Compound	Symmetry	Case	Theory	Remark	Formation energy E_f [eV]
In8N3As5	Pmm2, no. 25	neutral vacancy on the In sublattice (site 2 of 5), 32-atom cell, from the pure elements	r²SCAN+D3(BJ)	-	3.9
La9In3C2	P-3m1, no. 164	neutral vacancy on the La sublattice (14-fold site), 28-atom cell, from the pure elements	GGA-PBEsol	-	2.3
Ti2NbSi6	C222, no. 21	neutral vacancy on the Si sublattice (14-fold site), 36-atom cell, from the pure elements	r²SCAN+SOC	doubtful: it includes the strain energy of another functional's geometry	2.8
MgLa2YO	P4/mmm, no. 123	neutral antisite Mg on the La sublattice, 30-atom cell, from the pure elements	PET-MAD-S 1.6 (machine-learned potential)	-	0.8
KNaZn3O4	Cm, no. 8	neutral vacancy on the O sublattice (next to 3 Zn), 27-atom cell, from the pure elements	DFT-LDA	doubtful: it includes the strain energy of another functional's geometry	4.3
V8Zn	I4/mmm	neutral B interstitial, 27-atom cell, Zn-rich	r2SCAN meta-GGA	-	0.9
NbMoSSe3	Pmm2, no. 25	neutral vacancy on the Nb sublattice (next to 6 Se), 24-atom cell, from the pure elements	HSE06+D3(BJ)	doubtful: it includes the strain energy of another functional's geometry	5.7
Pt3SeTe5	P31m, no. 157	neutral antisite Te on the Pt sublattice, 27-atom cell, from the pure elements	GGA-PBEsol	-	2.0
Ti5Al2N3	R-3m, no. 166	neutral vacancy on the Ti sublattice (site 1 of 3), 40-atom cell, from the pure elements	SevenNet-0 (machine-learned potential)	-	4.0
La3Rh2PtSn3	P31m, no. 157	neutral vacancy on the Sn sublattice, 27-atom cell, from the pure elements	GGA-PBEsol	-	2.5
TiTaAlC	P-6m2, no. 187	neutral Ne interstitial, 32-atom cell, from the pure elements	SG4	doubtful: it includes the strain energy of another functional's geometry	5.3
UBiTe	P4/nmm, no. 129	neutral vacancy on the Bi sublattice, 24-atom cell, from the pure elements	r2SCAN meta-GGA	doubtful: it includes the strain energy of another functional's geometry	0.9
Sc2Cu2Bi	P4/mbm	neutral Sc vacancy, 30-atom cell, from the pure elements	HSE06 hybrid DFT	doubtful: it includes the strain energy of another functional's geometry	3.0
MgZn5S5Se	R3m, no. 160	neutral vacancy on the S sublattice (site 4 of 5), 36-atom cell, from the pure elements	GGA-PBEsol	doubtful: it relaxed to a cell whose proportions differ from the given one's by over 8%	3.7
HfSn3S5Se3	Pm, no. 6	neutral antisite Se on the S sublattice (site 5 of 5), 36-atom cell, from the pure elements	r²SCAN+D3(BJ)-ATM	doubtful: it includes the strain energy of another functional's geometry	0.2
CaIn6Ga	P4/mmm, no. 123	neutral vacancy on the Ga sublattice, 32-atom cell, from the pure elements	r2SCAN meta-GGA	-	0.0
CuAlSnSe4	Imma, no. 74	neutral antisite Sn on the Cu sublattice, 28-atom cell, from the pure elements	r2SCAN meta-GGA	-	1.8
ordered PbS0.5Te0.5	R-3m, no. 166	neutral antisite Pb on the S sublattice, 32-atom cell, from the pure elements	r2SCAN meta-GGA	-	3.1
Ba3InS4Cl	I4/mcm, no. 140	neutral Li interstitial, 36-atom cell, from the pure elements	HSE06 hybrid DFT	-	0.7
Ca2HfZrSb4	P2/m	neutral Ca vacancy (site 1 of 2), 32-atom cell, from the pure elements	HSE06 hybrid DFT	doubtful: it includes the strain energy of another functional's geometry	3.4
Hf2AgZn2	P4/mbm, no. 127	neutral vacancy on the Ag sublattice, 30-atom cell, from the pure elements	HSE06 hybrid DFT	doubtful: it includes the strain energy of another functional's geometry	2.2
ScSeCl	-	neutral vacancy on the Se sublattice in a sheet, 36-atom cell, from the pure elements	SevenNet-0 (machine-learned potential)	-	2.4
Zn6S5Se	P31m, no. 157	neutral antisite Se on the S sublattice (site 1 of 2), 36-atom cell, from the pure elements	PBEsol+D3	doubtful: it includes the strain energy of another functional's geometry	0.5
ZnIn3AsSe4	P1, no. 1	neutral vacancy on the Se sublattice (site 4 of 4), 36-atom cell, from the pure elements	GGA-PBEsol	-	2.0
Ca3Pt2Rh2Ge4	Immm, no. 71	neutral antisite Rh on the Ge sublattice (3-fold site), 33-atom cell, from the pure elements	r2SCAN meta-GGA	-	1.0
SrCu2SnSb2	P-3m1	neutral Sb vacancy, 24-atom cell, from the pure elements	vdW-DF-cx	doubtful: it includes the strain energy of another functional's geometry	2.6
Zn4S2SeTe	P3m1	neutral Zn vacancy (site 1 of 8), 48-atom cell, from the pure elements	SevenNet-l3i5 (machine-learned potential)	-	1.7
Sc4Sn3	I-43d, no. 220	neutral Sc interstitial, 28-atom cell, Sn-rich	GGA-PBEsol	-	3.7
La2IrRhP2O2	P-4m2, no. 115	neutral vacancy on the O sublattice (site 2 of 2), 32-atom cell, from the pure elements	DFT-LDA	doubtful: it includes the strain energy of another functional's geometry	6.0
CuGe2P3	Cc, no. 9	neutral antisite Ge on the P sublattice (site 2 of 3), 36-atom cell, from the pure elements	DFT-LDA	doubtful: it includes the strain energy of another functional's geometry	0.5
Y8GeAs4S3	R-3m	neutral S vacancy, 32-atom cell, from the pure elements	HSE06 hybrid DFT	doubtful: it includes the strain energy of another functional's geometry	4.9
GaB2P3	P3m1, no. 156	neutral vacancy on the B sublattice (site 2 of 4), 48-atom cell, from the pure elements	SCAN+rVV10	doubtful: it includes the strain energy of another functional's geometry	3.6